First-principles data

the Ge/Ga0.25In0.75P interface, strained to Ga0.25In0.75P (110) was studied in HSE06 + SOC (remark: this method failed a lab check: barrier for electrons), where its conduction band offset of Ga0.25In0.75P with respect to Ge equals 0.249 eV.
I4/mcm SrS2(100) on P4/nmm LaCuOS(102) was studied in r2SCAN+rVV10 with HSE06 band edges, where its valence band offset of SrS2 with respect to LaCuOS equals 0.03 eV and its conduction band offset of SrS2 with respect to LaCuOS equals -0.45 eV.